r2SCAN+rVV10 run on CsAgPuBr5 in C2/c finished: calculated E_gap with SO coupling = 0.90 eV